{"compound": "amorphous In-Zn oxide (In:Zn = 5:1)", "system": "Zn atom (bonded to 4 O; 3.96 Å from the defect) at an O vacancy holding two H (charge 0; as two H on metals; the missing O was bonded to 3 In; nearest metals In at 2.0 Å, In at 2.3 Å, In at 2.5 Å, Zn at 2.9 Å and In at 3.4 Å)", "method": "HSE06 on r2SCAN geometries", "remark": "such values missed their lab check; a learned potential made the glass", "zinc-67 quadrupolar coupling C_Q [MHz]": 21.6}
{"compound": "amorphous Ga-Zn-O with Ga:Zn = 5:1", "system": "Ga atom (bonded to 4 O; 2.11 Å from the defect) at an O vacancy holding one H (charge +1; as H on metal; the missing O was bonded to 3 Ga; nearest metals Ga at 1.8 Å, Ga at 2.1 Å, Ga at 2.9 Å, Ga at 3.1 Å and Ga at 3.7 Å)", "method": "r2SCAN meta-GGA", "remark": "not checked against measurements; a learned potential made the glass; includes a lasting rearrangement of the glass; without the cell's charged background, about 0.2 eV higher per unit of positive charge; with the core hole its sign may differ", "initial-state Ga 1s core-level shift (CLS) from the mean Ga binding energy in the defect-free film [eV]": 0.23, "initial-state chemical shift of the Ga 1s XPS binding energy from the same atom's defect-free value [eV]": 0.41}
{"compound": "amorphous InGaZnO_x (In/Ga/Zn molar ratio 10/1/1)", "system": "In atom (with a share of the trapped electrons; neighbours O at 2.16, 2.21, 2.21 and 2.35 Å; nearest metal In at 3.00 Å; 1.96 Å from the defect) at an O vacancy (charge 0; the missing O was bonded to 4 In; nearest metals In at 1.7 Å, In at 2.0 Å, In at 2.5 Å, In at 2.9 Å and Zn at 3.7 Å)", "method": "r2SCAN meta-GGA", "remark": "not checked against measurements; a learned potential made the glass; with the core hole its sign may differ", "initial-state In 1s core-level shift (CLS) from the mean In binding energy in the defect-free film [eV]": 0.41, "initial-state chemical shift of the In 1s XPS binding energy from the same atom's defect-free value [eV]": 0.22}
{"compound": "the aqueous conversion of [Ru(C6H5O7)(OH)(H2O)2] (octahedral, triplet, ligand bound by 1 alcohol O and 2 carboxyl O, protonated at carboxyl O) to [Ru(C6H6O7)(OH)2(H2O)] (trigonal bipyramidal, singlet, ligand bound by 1 alcohol O and 1 carboxyl O, protonated at carboxyl O ×2)", "system": "balanced by liquid water; ligand, in any protonation state: citrate", "method": "PBE0-D3(BJ)/SMD//B3LYP-D4 with no outer waters", "remark": "not checked against measurements", "Gibbs energy change under standard-state conditions at 25 °C [kJ mol⁻¹]": 24.4}
{"compound": "wurtzite aluminum nitride", "space_group": "P6_3mc", "system": "C-on-N substitution, q = +5, off-site relaxation to a geometry resembling C_i + neighboring vacancy", "method": "DFT (PBEsol)", "C···Al contact distance for the 3rd to 4th closest of the Al atoms adjacent to C or to its site before relaxation [Å]": 3.03, "C–Al stretching force constant for the 3rd to 4th nearest Al among the neighbors of C and of its initial site [eV/Å²]": -0.4, "carbon–aluminum separation for the 5th closest Al in the combined coordination environment of C and its unrelaxed site [Å]": 4.26, "C–Al bond-stretching force constant (5th closest Al atom among the neighbours of C and of its original site) [eV/Å²]": 0.2}
{"compound": "ligand-exchange pathway from Rh(CH3)3F3 + Al(CH3)3 to Rh(CH3)4F2 + Al(CH3)2F in the gas phase", "method": "r2SCAN-D4 on a saddle from the learned potential OrbMol-v2", "remark": "not checked against measurements; DFT didn't confirm this saddle; a species has a lower, rearranged form", "transition-state electronic energy relative to the separated reactants (doublet path, step 1 of 2) [kJ/mol]": -191.6, "transition-state electronic energy relative to the separated reactants (doublet path, step 2 of 2) [kJ/mol]": -286.2}
{"compound": "hydroxyl-covered m-ZrO2(-111) with terminal OH at 2.3/nm², bridging OH at 2.3/nm² and H2O at 2.3/nm²", "system": "C atom (in C9H24HfN3; bonded to 3 H and C; one of 3 alike) of the adsorbed product of the step O-H* + Hf(NEtMe)4 → O-Hf(NEtMe)3* + HNEtMe, θ = 0.75 nm⁻²", "method": "r2SCAN+rVV10", "remark": "the product may have lower forms", "bonded C–H distance [Å]": 1.09, "internuclear distance of the carbon-carbon bond [Å]": 1.53, "vertical distance above the highest heavy atom of the adsorbate-free surface [Å]": 2.9}
{"compound": "hexagonal lanthana", "system": "Si-on-La substitution adjacent to a Sr-on-La substitution, q = 0, point group C1, approximately Cs", "method": "r2SCAN meta-GGA", "interatomic distance d_Si–O from the defect Si, averaged over 4 adjacent O atoms [Å]": 1.656, "total spin magnetic moment [μB]": 0}